Calculated properties

With DD-RSH-CAM, we obtain for Ag in an interstitial position in B20 ruthenium monosilicide (remark: a lower state may be missing; the guest may have taken a host atom's site; this method missed its lab check) a maximum stable charge state, q_max of 1 e.
With r2SCAN+rVV10//rev-vdW-DF2, we obtain for Mo(N(CH3)2)4 adsorbed on Mo(321) precovered with 6.6 CO per nm² (supercell area of 1.67 nm²) (remark: the same calculation in rev-vdW-DF2 missed its lab check on clean surfaces; the layer rearranges into a higher form than its reference, and a lower one may exist) a surface binding energy of the adsorbate, E_b (negative if bound) of -3.00 eV.
Calculations on an Os dopant on a Mg site in periclase (magnesium oxide) (net magnetization 2 μB (q = +2), 1 μB (q = +1)) with r2SCAN + one-dimensional multiphonon theory with HSE06 coupling (remark: other routes probably dominate; such values missed their lab check badly, and real capture can be far faster) yield a hole capture cross-section σ_p at 300 K via direct multiphonon emission, defect charge q = +1 before capture of 1.9e-24 cm².
Calculations on the reaction Ni(CH2CHCH2)(Cp)* → Ni(cyclo[CCHCHCHCH])(CH2CHCH2)* + H* on Ni-terminated δ-Ni2Si(100) (axes b < a < c) precovered with 5.7 CH3 per nm² (supercell area of 1.05 nm²) with optB88-vdW//rev-vdW-DF2 (remark: the same calculation in rev-vdW-DF2 missed its lab check on clean surfaces' barriers; the layer rearranges into a higher form than its reference, and a lower one may exist; the barrier may be too low, as DFT didn't follow the whole path; it binds differently on the clean surface) yield a transition-state destabilization relative to the clean surface, both energies referenced to the gas (positive = less stable) of 1.29 eV.
Calculations on diffusion of Ru along the Rh(111)–α-quartz SiO2(0001) coincidence boundary, SiO2 being O-terminated (coincidence-site match of 13:4 surface cells, θ = 13.9°, SiO2 strain -1.5%, -1.5%) with RPBE (remark: the same calculation in r2SCAN missed its lab check; an idealized interface) yield an activation energy for diffusion along [-101] (including any defect formation energy) of 2.68 eV and an activation energy for diffusion along [1-21] (including any defect formation energy) of 2.68 eV.
With PBEsol on rescaled r2SCAN geometries, we obtain for a free-standing 0.84 nm thick (100) film of PdSi (Pnma) (12 atomic layers, both faces Si-terminated and cut 0.97 Å above the next Pd layer, 300 K, current along [001]) (remark: not checked against measurements) a ballistic-limit G/W of 2.70 G₀/nm, a G_ballistic/A of 0.251 ×10¹⁵ S/m², a per-area ballistic conductance ratio (G/A)/(G/A)_bulk of 0.542 and a (σ/τ)/(σ/τ)_bulk at equal constant τ of 0.258.
Calculations on the reaction N-HfCl3* + NH3 + NH3 → N-HfCl2(NH2)* + NH3·HCl (co-reactant's ligand exchange; following N-H* + HfCl4 → N-HfCl3* + HCl; the grafted Hf is bonded to one N and three NH2 of the surface) on β-Si3N4(0001) with 6.0 NH2 and 6.0 NH per nm² (1.50 nm² cell) with ωB97M-V//r2SCAN+rVV10 (remark: r2SCAN+rVV10 missed its lab check on barriers) yield a highest minimum-to-saddle barrier of 0.66 eV and a transition state energy with respect to the isolated reactants of -0.24 eV.
Calculations on the reaction Si-H* + InMe3 → Si-InMe2* + CH4 (ligand exchange on a hydrogen-ended surface) on Si(110), with one H on each top Si atom (1.25 nm² cell) with r2SCAN+rVV10 yield a TS bond length of the new H-C bond of 1.58 Å, a TS bond length of the new In-Si bond of 3.00 Å, a TS bond length of the scissile Si-H bond of 1.89 Å, a TS bond length of the scissile In-C bond of 2.37 Å and a lower bound for the imaginary frequency ν‡ at the saddle point of 1277 cm^-1.
Calculations on amorphous gallium zinc oxide (Ga:Zn = 2:1 in atomic ratio) with interstitial chlorine (E_F at the CBM, referenced to ½Cl2) with r²SCAN (remark: a learned potential made the glass; not checked against measurements) yield a standard deviation of the formation energy over sites, charge state -1 of 0.48 eV.
Calculations on the band of the Sn-O stretch of OH bonded to Sn (the lower in wavenumber of 2 such; one mode per cell) at the reacting site before the step Sn-O-H* + HfCl4 → Sn-O-HfCl3* + HCl (earlier: SnCl4 binds at O-H and loses Cl as HCl, then H2O replaces the grafted group's Cl with OH, releasing HCl (three times)) on α-cristobalite SiO2(101) with 4.9 single silanols per nm² (1.6 nm² cell) with rev-vdW-DF2 yield an average bond length for the stretching mode of 2.007 Å.
Calculations on a Ga atom (bonded to 6 O; 3.01 Å from the defect) at an O vacancy holding one H (charge -1; as H on metal; the missing O was bonded to 3 Ga; nearest metals Ga at 1.9 Å, Ga at 2.0 Å, Ga at 2.2 Å, Ga at 3.0 Å and Ga at 3.2 Å) in amorphous Ga2O3 with r²SCAN (remark: not checked against measurements; a learned potential made the glass; metals trap two of the electrons; without the cell's charged background, about 0.2 eV higher per unit of positive charge; with the core hole its sign may differ) yield an initial-state Ga 1s core-level binding energy shift relative to the Ga average in the defect-free film of -0.17 eV and an initial-state gallium 1s core-electron binding energy minus that of the same atom without the defect of 0.15 eV.
Calculations on the aqueous conversion of [Y(C2H4NO2)(OH)(H2O)5]⁺ (dodecahedral, singlet, ligand bound by 1 amine N and 1 carboxyl O) to [Y(C2H4NO2)(OH)(H2O)4]⁺ (pentagonal bipyramidal, singlet, ligand bound by 1 amine N and 1 carboxyl O) (balanced by liquid water; ligand, in any protonation state: glycinate) with LC-ωPBE-D3(BJ)/SMD//B3LYP-D4 with no outer waters (remark: not checked against measurements) yield a standard Gibbs energy difference (products − reactants) at 25 °C of -9.3 kJ mol⁻¹.
With DD-r2SCAN, we obtain for a complex of H in an interstitial position and a C dopant on an O site in α-alumina (spin state with total moment 0 μB for defect charge +3 and 1 μB for defect charge +2, metastable form of the defect at charge +2) (remark: it has rearranged away from the named sites; one charge is never the lowest (negative U); the carrier changes its orbital on the way; one vibration describes it poorly; from an extrapolated curve; such barriers missed their lab check, and real ones can be far lower) a ΔE_b for electron capture, q = +3 (classical, from potential energy curves along the configuration coordinate) of 0.34 eV.
With LC-ωPBE-D3(BJ)/SMD//B3LYP-D4 with no outer waters, we obtain for the aqueous conversion of [Cu(C6H18N4)]⁺ (roughly tetrahedral, singlet, ligand bound by 4 amine N) to [Cu(C6H18N4)(H2O)]⁺ (tetrahedral, singlet, ligand bound by 3 amine N) (balanced by liquid water; ligand, in any protonation state: triethylenetetramine) (remark: not checked against measurements) a standard Gibbs energy difference (products − reactants) at 25 °C of 39.0 kJ mol⁻¹.
With r²SCAN, we obtain for an O atom (bonded to 1 Ga and 2 Zn at 1.83 to 2.01 Å) in amorphous gallium-zinc oxide (1:5 Ga:Zn) (pristine, quenched model 5) (remark: such values missed their lab check; a learned potential made the glass) a ¹⁷O quadrupolar coupling constant C_Q of 2.85 MHz and an EFG asymmetry parameter η of 0.67.
Calculations on the bond-breaking step that turns adsorbed SiH2I2 into adsorbed SiHI2 plus hydrogen adatom on Si/Ti-terminated Ti5Si3(0001) with RPBE//rev-vdW-DF2 (remark: the program warned about an electronic state; the barrier may be too low, as DFT didn't follow the whole path; it probably has a faster way to split) yield an apparent activation barrier, referenced to the gas-phase reactant of -1.47 eV.
Calculations on the oxidation of SiF3-Si(SiH3)(GeH3)2 (a cluster analogue of SiGe) at its Si-Si linkage by H2O2 in aqueous media (microsolvated by 3 additional H2O, c(etchant) = 1 mol/L, oxidation in multiple steps) with B3LYP-D4/C-PCM (remark: this method missed its lab check) yield a ΔG at 25 °C from the lower to the upper of the two points defining the ωB97M-V barrier of 49.8 kJ mol⁻¹.
With PBEsol on HSE06 geometries, we obtain for an Ir dopant on a Zn site in B4 zinc oxide (+2 charge state, S = 1/2, symmetry close to Cs) (remark: sensitive to the k-mesh) a combined contribution of all iridium atoms to the net spin magnetisation of 0.45 electrons, a combined contribution of all oxygen atoms to the net spin magnetisation of 0.39 electrons and a combined contribution of all zinc atoms to the net spin magnetisation of 0.17 electrons.
Calculations on the gas-phase dissociation Co(CO)2(NO)(NMe3) → Co(CO)2(NO) + NMe3 with r2SCAN-D4//ωB97X-D3(BJ) (remark: not checked against measurements) yield a 0 K bond dissociation energy of 1.29 eV.
With HSE, we obtain for a complex of an Y dopant on a Ge site and an Al dopant on a Ge site in α-quartz germanium dioxide (charge -1, spin 1/2, about C1 symmetry, nucleus: Y with 4 O at 2.07 to 2.22 Å, part of the defect, 2.22 Å from the atom with the most spin) (remark: the isotropic part lacks core polarization) a smallest-magnitude principal value of the ⁸⁹Y hyperfine tensor of 4.90 MHz, a ⁸⁹Y principal hyperfine coupling constant (intermediate in magnitude) of 9.44 MHz and a largest-magnitude principal value of the ⁸⁹Y hyperfine tensor of 9.63 MHz.
With RPBE//rev-vdW-DF2, we obtain for the surface reaction O3_ads → O2_ads + O_ads on Ru(10-15) with 8.9 × 10¹⁴ cm⁻² of preadsorbed O (supercell area of 1.35 nm²) (remark: the layer rearranges into a higher form than its reference, and a lower one may exist; the search may have missed a lower arrangement of the layer; the barrier may be far too high, as the top wasn't joined to the reactant; no saddle, as the path falls straight to the products) an energy at the proposed path's maximum minus that of the non-interacting adsorbed products of 2.32 eV.
With transition-state theory with Eckart tunneling on PW6B95-D3(BJ)//ωB97X-D3(BJ), we obtain for the gas-phase oxidative addition of CH4 to Mo(C6H6)(CO)2 to form MoH(C6H6)(CH3)(CO)2 (remark: the same calculation in ωB97M-V missed its lab check on rates; part of the path wasn't followed, so the barrier may be higher; may be far slower at low pressure) a log10 k at 100 °C (high-pressure limit, k in cm³ molecule⁻¹ s⁻¹) of -19.0, a log10 k at 200 °C (high-pressure limit, k in cm³ molecule⁻¹ s⁻¹) of -17.7, a log10 k at 300 °C (high-pressure limit, k in cm³ molecule⁻¹ s⁻¹) of -16.8 and a log10 k at 400 °C (high-pressure limit, k in cm³ molecule⁻¹ s⁻¹) of -16.1.
With HSE, we obtain for substitutional Si on the C site near the SiO2/4H-SiC(1-100) interface (4-fold Si-coordinated site in 4H-SiC, 0.7 Å away from interface 1) (remark: one site in one model; a charge may be bound only by the small cell) a total spin moment in charge state 0 of 0.00 Bohr magnetons, a d_min of the Si atom (bond to O, q = 0) of 1.672 Å and an IAO atomic charge of Si for the defect in charge state 0 of 0.42 e.
Calculations on CdTe (F-43m) (in shear on (110) along [1-10], other stresses relaxed) with r²SCAN (remark: past the first instability in r2SCAN) yield a lowest phonon frequency at 49% shear strain (small-supercell wavevectors, translational modes excluded, negative if imaginary) of -0.44 THz and a lowest phonon frequency at 56% shear strain (small-supercell wavevectors, translational modes excluded, negative if imaginary) of -1.15 THz.
Calculations on thermal ALD of Rh on Rh(111) from RhH(PF3)4, then (CH3)2NNH2 (doses: 10 Pa for 2 s then 100 Pa for 10 s, with 5 s purges) with a mean-field microkinetic model on optB88-vdW//rev-vdW-DF2 (worse than guessing on published processes) (remark: this model missed its lab check; self-limited growth, with solid Rh2P favoured; the precursor alone deposits more if its residues can form a compound; not yet steady; growth that counts as self-limited may still rise with the dose) yield a net Rh GPC at 200 °C of 19 atoms/nm².
Calculations on Si–C bond cleavage by aqueous HF2⁻ in the low-k organosilicate cluster model Si(OH)3-CH3 (6 additional explicit water molecules, 1 M etchant, associative pathway, not the lowest path found) with r2SCAN-D4/SMD//B3LYP-D4 (remark: this method missed its lab check) yield an effective activation Gibbs energy at 25 °C (maximum rise above the lowest preceding minimum, reactants included) of 143.6 kJ mol⁻¹.
With r2SCAN molecular dynamics, we obtain for one impact of a neutral 25 eV Ar atom on bare Cu(110) (incident along the normal, on a line that passes 1.25 Å from Cu at the top and 1.01 Å from Cu 1.1 Å below the top, slab at 0 K, depths below the host's highest atom, negative above it) (remark: one trajectory, not a mean) a distance of the incident particle from the nearest target atom 41.4 fs into the simulation of 1.55 Å, a distance of the incident particle from the nearest target atom 43.4 fs into the simulation of 1.58 Å, a distance of the incident particle from the nearest target atom 65 fs into the simulation of 2.01 Å, a distance of the incident particle from the nearest target atom 83.8 fs into the simulation of 2.73 Å, a distance of the incident particle from the nearest target atom 117.3 fs into the simulation of 3.76 Å and a distance of the incident particle from the nearest target atom 133.7 fs into the simulation of 4.10 Å.
With r2SCAN on HSE06 geometries, we obtain for N on O's site next to Zn on In's site in bixbyite In2O3 (Ia-3) (charge +2, spin 1, on the In site with 6 O at a mean 2.19 Å, about C1 symmetry, nucleus: In with 5 O at 2.10 to 2.17 Å, 2.64 Å from the atom with the most spin) (remark: the isotropic part lacks core polarization) an isotropic part of the ¹¹⁵In hyperfine interaction of -4.07 MHz and an anisotropic ¹¹⁵In hyperfine interaction constant b (A∥ = a + 2b) of 4.91 MHz.
Calculations on an Si-site B substitution at the coincidence interface joining tetragonal MoSi2(110) to Si-terminated 3C-SiC(111) (solute substitution for Si at a distance of 1.1 Å from the interface plane, one solute per 0.71 nm², 4:9 surface-cell coincidence, 0.1° rotation, strain on SiC -2% and -2.3%) with r²SCAN (remark: not checked against measurements; an idealized interface, with no sites tried inside the SiC) yield a bulk-to-segregation-site energy difference for the solute, substitutional in bulk MoSi2 as reference (negative = exothermic segregation) of 0.14 eV.
With HSE06+rVV10 on r2SCAN+rVV10 geometries, we obtain for one Y atom on free-standing monolayer InSe with one Se vacancy in the upper face (remark: the same calculation in r2SCAN+rVV10 missed its lab check; may not be converged) a saddle-point energy for permeation relative to the free atom of -3.40 eV and a transition-state energy for passing through the sheet, relative to an adatom on the pristine sheet of 0.08 eV.
Calculations on a Mo atom (bonded to 6 F, and to O of the surface) of intact adsorbed MoF6 on amorphous HfO2 with 6.7 F atoms/nm² (surface coverage 0.84 nm⁻²) with PBEsol ΔSCF on r2SCAN+rVV10 geometries (remark: not checked against measurements; one small patch, and a learned potential made the glass; the surface is metastable, as it has a lower form; a bond of the surface opens; less sure, as electrons probably drifted into a level that the hole pulls down; less sure for a transition metal in a compound) yield a Mo 3d5/2 binding energy shift relative to Mo bonded to 6 F in gas-phase MoF6 of -3.37 eV.
With r2SCAN+rVV10, we obtain for the reaction ZrI2* + F* + SiI4(g) → ZrI3* + SiFI3(g) at the added Zr atom (originally bonded to 6 F) on β-ZrF4(100) with one added ZrF4 unit (1.54 nm² supercell) (remark: not checked against measurements) a reaction energy of the ligand's uptake of -0.17 eV.